W2MoReS8 (P3m1, no. 156), +1.2% uniaxial strain along [11-20] by PBE+D3(BJ) → a 3.154 Å, c lattice constant 23.99 Å, density 7.234 g/cm³, mean nearest-neighbour (NN) spacing 2.399 Å, minimum first-shell coordination distance d_min of W 2.404 Å, maximum first-shell bond length around tungsten 2.414 Å